DFT results

According to HSE06 on r²SCAN+rVV10 geometries, 1L NbOClI (NbOI2 prototype) with alternating Cl and I bridges and Cl-bridged metal dimers (relaxed from a polar initial structure) (remark: not checked against measurements) has a computed band gap of 1.69 eV. According to HSE06 on r²SCAN+rVV10 geometries, Pca2₁ HfO2 with 12.5% Al on cation sites, compensated by vacancies on 3.12% of O sites (lattice-matched to the polar phase's (001) plane under -2% biaxial strain, own minimum-energy orientation, cation disorder from a single Hf28Al4O62 SQS) (remark: not checked against measurements) has a computed band gap (counting any defect levels) of 5.46 eV. At the HSE06 on r²SCAN+rVV10 geometries level, Y/V-codoped HfO2 in the antipolar Pbca phase, 6.25 cation% Y and 6.25 cation% V (fully relaxed, single Hf28Y2V2O64 SQS) (remark: not checked against measurements) shows a computed band gap (counting any defect levels) of 3.10 eV. According to HSE06 on r²SCAN+rVV10 geometries, Pca2₁ ZrO2 with 6.25% Er on cation sites, compensated by vacancies on 1.56% of O sites ((111) film, +2% biaxial strain, Zr30Er2O63 SQS cell, homogeneous polarization switching via the tetragonal phase) (remark: 4f levels left out) has a computed band gap (at the transition state) of 5.16 eV. According to DD-PBE0 on r²SCAN+rVV10 geometries, a (001) MgO/ZnO superlattice in the rock-salt structure (I4/mmm symmetry, alternating blocks of 2 and 1 cation planes, mechanically free) (remark: not checked against measurements) has a computed band gap of 5.23 eV. At the r²SCAN+rVV10 level, antipolar orthorhombic (Pbca) Hf0.5Zr0.5O2 with Sr on 3.12% of the cation sites and compensating vacancies on 1.56% of the O sites (clamped to the polar phase's (001) plane at +1% biaxial strain, in its own lowest orientation, one quasi-random Zr16Hf15SrO63 cell) (remark: not checked against measurements) shows a computed band gap (counting any defect levels) of 4.46 eV. According to HSE06 on r²SCAN+rVV10 geometries, ZrO2:(Sc,W) in the polar Pca2₁ phase, on 12.5% and 6.25% of cation sites respectively (zero external stress, single Zr26Sc4W2O64 SQS cell, concerted ferroelectric switching by O migration across the cation layers via Pbcm) has a computed band gap (at the transition state) of 3.48 eV. According to DFT-PBEsol, Zn-Si co-doped h-BN-like Al0.75Sc0.25N (4.17% Zn, 4.17% Si of cation sites), constrained to be planar (fully relaxed, single Al32Sc12Si2Zn2N48 SQS) (remark: the same calculation in HSE06 missed its lab check) has a computed band gap (counting any defect levels) of 1.93 eV. According to HSE06 on r²SCAN+rVV10 geometries, a bilayer of HfSSe (Se-Hf-S from the bottom) on GaSe in AbbA BcA stacking (sites lettered from the bottom, anions in capitals, strained to a common lattice) (remark: not checked against measurements) has a computed band gap of 1.43 eV. At the DFT-r2SCAN level, non-polar orthorhombic (Pbcn) HfO2 with Sn on 6.25% of the cation sites (clamped to the polar phase's (111) plane at +2% biaxial strain, in its own lowest orientation, one quasi-random Hf30Sn2O64 cell) (remark: not checked against measurements) shows a computed band gap (counting any defect levels) of 5.00 eV. At the DFT (LDA) level, rock salt Zn0.67Mg0.33O with Si on 4.17% of the cation sites and compensating vacancies on 4.17% of the cation sites (stress-free, one quasi-random Zn28Mg16Si2O48 cell) (remark: the same calculation in HSE06 missed its lab check) shows a computed band gap (counting any defect levels) of 2.02 eV. At the HSE06 on r²SCAN+rVV10 geometries level, a bilayer of BiTeI (Te-Bi-I from the bottom) in AbC BcA stacking (stacking order: bottom → top, anions: uppercase) (remark: not checked against measurements) shows a computed band gap of 1.67 eV. According to DD-PBE0 on r²SCAN+rVV10 geometries, rock-salt MgO with 2 Sc in place of Mg and 2 Li in place of Mg in a 16 f.u. cell (space group C2/m, lowest-energy configuration sampled, fully relaxed at zero pressure) (remark: not checked against measurements) has a computed band gap of 7.64 eV. At the HSE06 on r²SCAN+rVV10 geometries level, HfO2:(Mg,Mo) in the polar Pca2₁ phase, on 6.25% and 6.25% of cation sites respectively (σ = 0, Hf28Mg2Mo2O64 SQS (one configuration), homogeneous P reversal through P4_2/nmc) (remark: the tetragonal structure is distorted) shows a computed band gap (at the transition state) of 3.47 eV. At the DFT-PBEsol level, layered hexagonal (held flat) ZnO with Li on 16.7% of the cation sites and In on 16.7% of the cation sites (stress-free, one quasi-random Zn32Li8In8O48 cell) (remark: the same calculation in HSE06 missed its lab check) shows a computed band gap (counting any defect levels) of 0.26 eV. At the HSE06 on r²SCAN+rVV10 geometries level, Pca2₁ ZrO2 with 3.12% Zn on cation sites, compensated by vacancies on 1.56% of O sites (lattice-matched to the polar phase's (001) plane under +2% biaxial strain, own minimum-energy orientation, cation disorder from a single Zr31ZnO63 SQS) (remark: not checked against measurements) shows a computed band gap (counting any defect levels) of 5.07 eV.